* non-crystalline In–Ga–Zn oxide with [In]:[Ga]:[Zn] = 3:1:2, O atom (bonded to 1 In and 2 Ga; 2.82 Å from the defect) at an O vacancy holding two H (charge 0; as two H on metals; the missing O was bonded to 2 In, 1 Ga and 1 Zn; nearest metals In at 2.1 Å, In at 2.1 Å, Ga at 2.3 Å, Zn at 2.8 Å and Ga at 3.3 Å): LAK on r²SCAN geometries (remark: such values missed their lab check; a learned potential made the glass; includes a lasting rearrangement of the glass) ¹⁷O quadrupolar coupling constant C_Q 4.87 MHz
* wurtzite AlN (P63mc), interstitial Al, charge -1: r²SCAN (remark: such values missed their lab check, which had only other elements) Al 2p binding energy shift relative to defect-free bulk in the initial-state approximation (single atom 0.0 Å from the defect centre) -2.27 eV, Al 2p binding energy shift relative to defect-free bulk in the initial-state approximation (single atom 2.2 Å from the defect centre) -0.51 eV, Al 2p core-electron binding energy shift ΔCEBE referenced to defect-free bulk (initial-state model, mean of 2 atoms at a distance of 2.5 Å from the defect centre) -0.31 eV, Al 2p core-electron binding energy shift ΔCEBE referenced to defect-free bulk (initial-state model, mean of 2 atoms at a distance of 2.6 Å from the defect centre) -0.54 eV, Al 2p binding energy shift relative to defect-free bulk in the initial-state approximation (single atom 2.8 Å from the defect centre) -0.29 eV, Al 2p core-electron binding energy shift ΔCEBE referenced to defect-free bulk (initial-state model, mean of 2 atoms at a distance of 3.3 Å from the defect centre) -0.34 eV
* gas-phase reaction Mo(OiPr)6 → Mo(OiPr)5 + OiPr: PBE0-D3(BJ) (remark: not checked against measurements) bond dissociation enthalpy (BDE) at 298 K 202.5 kJ/mol, ΔrS(298 K, 1 bar) 218 J/(mol K)
* one Rh atom on a perfect, vacancy-free 1H-MoTe2 ML sheet (freestanding): rev-vdW-DF2 on r²SCAN+rVV10 geometries (remark: not checked against measurements) penetration barrier through the sheet from the most stable site 1.75 eV
* single Li atom on free-standing graphene with a double vacancy in its 555-777 reconstruction, saddle-point geometry for through-sheet diffusion: r²SCAN+rVV10 vertical distance from the sheet midplane 0.00 angstrom, net atomic charge of Li from Bader analysis 0.84 e, Hirshfeld-partitioned spin magnetization on Li 0.00 μ_B, net magnetic moment (spin) 0 μ_B, d_min(Li–C) 1.68 angstrom, deformation energy of the sheet 0.70 eV
* CH3CH2O(a) → CH3CHO(a) + H(a) on the Ir(111) facet: harmonic transition-state theory on r²SCAN+rVV10//rev-vdW-DF2 (remark: the same calculation in rev-vdW-DF2 missed its lab check on barriers) log10(k_1/s⁻¹), forward step, T = 200 °C 12.4, log10(k_1/s⁻¹), forward step, T = 300 °C 12.5, log10(k_1/s⁻¹), forward step, T = 400 °C 12.6, log₁₀(k_−1/s⁻¹), reverse step, per site with θ = 1 for each reacting adsorbate, T = 300 °C 8.3
* glassy Si2N2O, reaction Si-O + HBr → Si-Br + H-O of one molecule with one Si-O bond, for one representative 1.63 Å Si–O bond, attacked Si coordinated by 2 O and 2 N, leaving O by 2 Si, Si–O–Si angle 135°: transition-state theory on r²SCAN+rVV10 (remark: not checked against measurements; a learned potential made the glass; the highest of 2 saddles; no tunnelling or back reaction) base-10 logarithm of the ZPE-inclusive rate prefactor in s⁻¹ at 900 °C 13.5
* Ru(CH2C(CH)CH2)(CO)3(a) → Ru(CO)3(a) + CH2C(CH)CH2(a) on ruthenium (10-15): r²SCAN+rVV10//rev-vdW-DF2 (remark: the same calculation in rev-vdW-DF2 missed its lab check; the barrier may be too low, as DFT didn't follow the whole path) activation energy from the adsorbed reactant 0.36 eV
* β-Si3N4(0001) with 6.0 NH2 and 6.0 NH per nm², surface N atom (bonded to 2 H and Si, and to Hf of the adsorbate; donating 2 H bonds to N; level with the adsorbate-free surface's top heavy atom) beside intact adsorbed HfBr4, coverage 0.67 per nm²: r²SCAN on r²SCAN+rVV10 geometries Bader atomic charge q(N) in the electronic ground state -1.69 e, Bader charge on N in the core-hole state, including the charge of the hole -1.48 e
* adsorbate-free W(110) surface, ordered monolayer of the carboxylic acid C9H18O2 (R-COOH → RCOO* + ½ H2, R = octyl), molecular coverage 4.04 nm⁻², 2 per periodic cell: rev-vdW-DF2 (remark: this kind of calculation missed its lab check; a carboxylate has bent over, and binds through its carbon too) adlayer thickness from the outermost atom of the uncoated surface to that of the adsorbates, disregarding hydrogen 9.8 angstrom
* bare Mo(110), reaction [C6H5N]H* + MoCl5 → [C6H5N]MoCl4* + HCl at a full inhibitor layer of aniline (bound by aniline → C6H6N* + ½ H2; 2.6 per nm²), 1.54 nm² cell: rev-vdW-DF2//r²SCAN+rVV10 (remark: not checked against measurements; the adsorbed precursor is ionized, so this holds only at about one per cell) surface reaction barrier starting from the adsorbed state 1.50 eV
* electron ionization of gaseous Ru(CO)3(PH3) with neutral loss of Ru(CO)3 to leave PH3⁺ and 2 free electrons: B2GP-PLYP-D3(BJ)//ωB97X-D3(BJ) (remark: not checked against measurements) 0 K thermochemical threshold energy 11.45 eV
* tin atom replacing bismuth in a free-standing BiOCl monolayer: dielectric-dependent range-separated hybrid r²SCAN most stable charge state for E_F at midgap 1 e, q_max (stable charge states) 1 e, most negative thermodynamically stable charge -1 e
* amorphous InGaZnO4 generated with a cooling rate of 270 K/ps, Ga atom (with a share of the trapped electrons; neighbours O at 1.86, 1.93 and 1.97 Å; nearest metal In at 2.60 Å; 2.41 Å from the defect) at an O vacancy holding one H (charge -1; as H on metal; the missing O was bonded to 1 In, 1 Ga and 2 Zn; nearest metals Ga at 1.9 Å, Zn at 2.1 Å, In at 2.3 Å, Ga at 2.4 Å and Zn at 2.5 Å): r²SCAN (remark: not checked against measurements; a learned potential made the glass; metals trap two of the electrons, and in HSE06 such forms are almost never as stable as charge +1; without the cell's charged background, about 0.2 eV higher per unit of positive charge; with the core hole its sign may differ) initial-state Ga 1s core-level binding energy shift relative to the Ga average in the defect-free film -0.12 eV, defect-induced initial-state shift in the Ga 1s binding energy of the same atom 0.01 eV
* isolated slab with 8 metal-atom layers built from bulk ferroelectric Pca21 ZrO2 in the (011) orientation, polar c direction, ε_∥ = +1.5% (biaxial), each 39 Å² cell carrying 1 extra OH⁻ on its positive surface and 1 extra H⁺ on its negative surface: r²SCAN+rVV10 (remark: not checked against measurements) surface energy (mean of both faces, relative to the equally strained crystal and free H2O at 0 K) 1.35 J/m^2, energy relative to the bulk monoclinic (P21/c) phase without strain and free H2O at 0 K 460.9 meV per cation, energy of the equally strained parent crystal relative to the unstrained bulk monoclinic (P21/c) phase 51.0 meV per cation
* Ge–O bond cleavage in Ge(OGeH3)(OH)2-OGeH3 (a cluster model of GeO2) by F⁻ in aqueous solution, 3 additional explicit water molecules, 1 M etchant, associative mechanism: PBE0-D3(BJ)/SMD//B3LYP-D4 (remark: this method missed its lab check; the change with temperature is unreliable) log10 of the per-bond transition state theory rate in s⁻¹ at 80 °C in 1 M etchant 0.6
* Y3Al5O12 garnet, tungsten on the yttrium site: r²SCAN with HSE06 band edges (remark: spin-orbit coupling matters here, and is left out; less sure for a partly filled d or f shell; the host's gap may be too narrow) ε(2+/+) − E_v 2.96 eV, E_c − ε(2+/+) 3.30 eV, ε(+/0) − E_v 4.68 eV, E_c − ε(+/0) 1.57 eV
* the aqueous cleavage of the Ge-O bond of Ge(OH)3-OGe(OH)3 (a cluster model of GeO2) by HF, 3 further explicit waters, etchant at 1 mol/L, associative path: ωB97M-V/C-PCM//B3LYP-D4 (remark: this method missed its lab check) Gibbs free energy barrier at 25 °C (largest rise from the reactants or any preceding minimum) 34.0 kJ/mol, log10 of the per-bond transition state theory rate in s⁻¹ at 25 °C in 1 M etchant 6.8
* reaction Ni(tmeda)Cl* → NiCl* + tmeda* on Si-terminated NiSi2(111), tmeda: tetramethylethylenediamine: rev-vdW-DF2 (remark: the barrier may be far too high, as the path may not begin at the reactant's lowest pose) d_TS(Ni-N), breaking bond 2.36 angstrom, imaginary frequency of the transition state (magnitude, rigid slab) 61 cm-1, Bader charge on the adsorbate in the transition state (net) -0.54 e, ZPE(TS) − ZPE(reactant state) -0.02 eV
* OsO4 on hydroxylated α-cristobalite SiO2(101) with 4.9 Q3 silanols per nm², molecular adsorption, coverage 0.61 nm⁻²: r²SCAN+rVV10 (remark: this method missed its lab check) binding energy to the surface (negative if bound) -0.47 eV
* amorphous In-Ga-Zn oxide (In:Ga:Zn = 2:1:1), O atom (bonded to 3 In; 3.68 Å from the defect) at interstitial H (charge +1; as a hydroxyl; nearest metals Ga at 2.5 Å, In at 2.6 Å, In at 2.6 Å, Zn at 2.8 Å and In at 2.9 Å): LAK on r²SCAN geometries (remark: such values missed their lab check; a learned potential made the glass; the sign means little, as η is near 1) ¹⁷O quadrupolar coupling constant C_Q -1.78 MHz
* gaseous AlBr2(OMe2), name: dibromo(dimethyl ether)aluminium: ωB97M-V//ωB97X-D3(BJ) (remark: not checked against measurements) ionization energy (adiabatic) 5.72 eV
* reaction of HF with Hf(OH)3–OHf(OH)3 (model compound for HfO2) that cleaves the Hf–O linkage in aqueous solution, extra explicit waters: 3, etchant: 1 M, path: new group binds to the metal first: LC-ωPBE-D3(BJ)/SMD//B3LYP-D4 (remark: this method missed its lab check; the change with temperature is unreliable; the metal has fewer neighbors than in many solids, so may react far more easily than its film; the metal may hold too few waters; ωB97M-V's barriers on metals are below measured ones; forms with a further bridge, which can be much lower, were left out) log10 of the per-bond transition state theory rate in s⁻¹ at 80 °C in 1 M etchant 4.2
* non-crystalline In–Ga–Zn oxide with [In]:[Ga]:[Zn] = 2:2:1, Ga atom (bonded to 4 O; 3.96 Å from the defect) at interstitial H (charge +1; as a hydroxyl; nearest metals Ga at 2.3 Å, Ga at 2.3 Å, Zn at 2.4 Å, Zn at 2.5 Å and In at 2.6 Å): LAK on r²SCAN geometries (remark: such values missed their lab check; a learned potential made the glass; includes a lasting rearrangement of the glass) ⁷¹Ga quadrupolar coupling constant C_Q -14.8 MHz